1. TaIrCoAl in R3m: HSE06 ΔHf -0.91 eV/atom
2. Al₂S₂Se in I4₁md: AK13 electron band mass 0.54 m0
3. RuGa₂ in Fddd, +1% biaxial strain in the (100) plane: r2SCAN V/N 14.2 Å³ per atom
4. MoAu2 in Fd-3m: MS2 D(E) averaged from about 0.2 eV below to about 0.2 eV above EF 1.112 states/eV per atom
5. MgScCo₃Ni in R3m: vdW-DF2 magnetic moment 0.58 μ_B/atom
6. K4NiP2S8 in P-1: evGW@r²SCAN calculated band-gap energy 4.30 eV
7. Tl₄BiSb₃ in I4/mmm, on the lattice of In4BiSb3: v2-sregTM calculated band-gap energy 0.00 eV
8. HfZrSe3Te in P3m1: rVV10 (remark: without LO-TO splitting) maximum zone-center phonon frequency (no LO-TO splitting) 236 cm⁻¹
9. TiBC in P6₃/mmc: r2SCAN D(E) averaged from about 0.2 eV below to about 0.2 eV above EF 0.481 states/eV per atom, orientationally averaged unscreened plasma frequency 6.613 eV, in-plane Drude plasma frequency 6.536 eV, Drude plasma frequency for light polarized along c 6.765 eV, ρ × λ (directional average) 6.449 10⁻¹⁶ Ω m², basal-plane ρλ 6.746 10⁻¹⁶ Ω m²
10. W₅Mo₃ in Im-3m: HSE06 (remark: doubtful: it includes the strain energy of another functional's geometry) ΔHf 0.00 eV/atom
11. Mg₂Sn₂P₃As in C2, +1.5% biaxial strain in the (001) plane: LDA V/N 25.6 Å³ per atom
12. Mg₂MoPt₃ in P4/mmm: HSE06 calculated band-gap energy 0.00 eV
13. Sc3RuGa2Al3 in P-62m: PET-OMat-S (machine-learned potential) ΔHf -0.65 eV/atom
14. Na4In2PSb in Amm2, on the lattice of Na4Ag2PSb: PET-OMat-S (machine-learned potential) (remark: without LO-TO splitting) maximum zone-center phonon frequency (no LO-TO splitting) 237 cm⁻¹
15. CsKZrF₆ in P312, -4.5% biaxial strain in the (10-10) plane: r2SCAN calculated direct band gap 7.657 eV
16. Zr₂TiVN₄ in P3m1, on the lattice of Zr2TiNbN4: HSE06 D(E) averaged from about 0.2 eV below to about 0.2 eV above EF 0.366 states/eV per atom